DFT results

[LDA] polar orthorhombic Hf0.5Zr0.5O2 (space group 29) with cation-site Sc at 6.25% and compensating O vacancies on 1.56% of the O sublattice, (111) film, 0% biaxial strain, Hf15Zr15Sc2O63 SQS cell, homogeneous polarization switching via Pbcm with O crossing the cation planes (remark: the same calculation in r2SCAN+rVV10 missed its lab check; real films switch at far lower fields): intrinsic E_c from the steepest slope of the path (forward) = 18.3 MV/cm, intrinsic switching field from the maximum slope of the energy path, backward = 17.8 MV/cm
[r2SCAN+rVV10] polar orthorhombic (Pca21) HfO2, (001) film at -1% biaxial strain, uniform polarization reversal with the polar and spacer layers swapping roles (remark: this method missed its lab check; real films switch at far lower fields): intrinsic E_c from the steepest slope of the path (forward) = 20.4 MV/cm, intrinsic switching field from the maximum slope of the energy path, backward = 20.3 MV/cm
[r2SCAN] polar orthorhombic (Pca2_1) HfO2, Al on 3.12% of cation sites, Gd on 3.12% of cation sites, compensating O vacancies on 1.56% of O sites, zero stress, one Hf30AlGdO63 SQS supercell, coherent switching path through the t-phase (remark: the same calculation in r2SCAN+rVV10 missed its lab check; the tetragonal structure is distorted; real films switch at far lower fields): intrinsic E_c from the steepest slope of the path (forward) = 18.3 MV/cm, intrinsic switching field from the maximum slope of the energy path, backward = 13.1 MV/cm
[LDA] polar orthorhombic (Pca2_1) Hf0.5Zr0.5O2, La on 3.12% of cation sites, Ga on 3.12% of cation sites, compensating O vacancies on 1.56% of O sites, zero stress, one Hf15Zr15LaGaO63 SQS supercell, coherent switching path through the t-phase (remark: the same calculation in r2SCAN+rVV10 missed its lab check; the tetragonal structure is distorted; real films switch at far lower fields): intrinsic E_c from the steepest slope of the path (forward) = 20.4 MV/cm, intrinsic switching field from the maximum slope of the energy path, backward = 11.3 MV/cm
[r2SCAN] polar orthorhombic ZrO2 (space group 29) with cation-site Y at 6.25% and compensating O vacancies on 1.56% of the O sublattice, biaxially strained (-1%) (001) film, single Zr30Y2O63 SQS, coherent polarization reversal by exchange of the polar and nonpolar spacer layers (remark: the same calculation in r2SCAN+rVV10 missed its lab check; real films switch at far lower fields): intrinsic E_c from the steepest slope of the path (forward) = 7.6 MV/cm, intrinsic switching field from the maximum slope of the energy path, backward = 5.2 MV/cm
[r2SCAN] La,Nb-codoped polar orthorhombic ZrO2 (Pca2₁) with 3.12% La and 3.12% Nb on the cation sites, zero stress, single Zr30LaNbO64 SQS cell, homogeneous polarization switching with polar and spacer layers interchanged (remark: the same calculation in r2SCAN+rVV10 missed its lab check; another path to the same state is lower; real films switch at far lower fields): intrinsic E_c from the steepest slope of the path (forward) = 10.5 MV/cm, intrinsic switching field from the maximum slope of the energy path, backward = 9.4 MV/cm
[r2SCAN] polar orthorhombic ZrO2 (space group 29) with cation-site Ba at 3.12% and compensating O vacancies on 1.56% of the O sublattice, (001) film, +1% biaxial strain, Zr31BaO63 SQS cell, homogeneous polarization switching via Pbcm with O crossing the cation planes (remark: the same calculation in r2SCAN+rVV10 missed its lab check; real films switch at far lower fields): intrinsic E_c from the steepest slope of the path (forward) = 15.6 MV/cm, intrinsic switching field from the maximum slope of the energy path, backward = 15.0 MV/cm
[r2SCAN+rVV10] polar o-phase (Pca21) HfO2 containing uncompensated O vacancies at a site concentration of 1.56%, (001) film at -2% biaxial strain, Hf32O63 cell, uniform polarization reversal with the polar and spacer layers swapping roles (remark: this method missed its lab check; real films switch at far lower fields): intrinsic E_c from the steepest slope of the path (forward) = 20.6 MV/cm, intrinsic switching field from the maximum slope of the energy path, backward = 18.9 MV/cm
[LDA] ZrO2 in space group Pca2₁ (No. 29), biaxial strain -2% in the (001) film plane, domain-wall-free polarization switching through the t-phase (remark: the same calculation in r2SCAN+rVV10 missed its lab check; real films switch at far lower fields): intrinsic E_c from the steepest slope of the path (forward) = 11.1 MV/cm, intrinsic switching field from the maximum slope of the energy path, backward = 11.1 MV/cm
[PBEsol] polar orthorhombic (Pca21) Hf0.5Zr0.5O2 with Ce on 6.25% of the cation sites, (111) film at -3% biaxial strain, one quasi-random Hf15Zr15Ce2O64 cell, uniform polarization reversal through the tetragonal structure (remark: the same calculation in r2SCAN+rVV10 missed its lab check; real films switch at far lower fields): intrinsic E_c from the steepest slope of the path (forward) = 12.9 MV/cm, intrinsic switching field from the maximum slope of the energy path, backward = 7.7 MV/cm
[LDA] polar Pca2₁ phase of ZrO2 with 3.12 cat.% Y and F on 1.56% of anion sites, zero stress, single Zr31YO63F SQS, homogeneous polarization switching via Pbcm, O ions crossing the cation planes (remark: the same calculation in r2SCAN+rVV10 missed its lab check; real films switch at far lower fields): intrinsic E_c from the steepest slope of the path (forward) = 14.3 MV/cm, intrinsic switching field from the maximum slope of the energy path, backward = 14.3 MV/cm
[r2SCAN] polar orthorhombic (Pca21) HfO2 with Al on 6.25% of the cation sites and compensating vacancies on 1.56% of the O sites, (111) film at 0% biaxial strain, one quasi-random Hf30Al2O63 cell, uniform polarization reversal with the polar and spacer layers swapping roles (remark: the same calculation in r2SCAN+rVV10 missed its lab check; another path to the same state is lower; real films switch at far lower fields): intrinsic E_c from the steepest slope of the path (forward) = 10.2 MV/cm, intrinsic switching field from the maximum slope of the energy path, backward = 6.8 MV/cm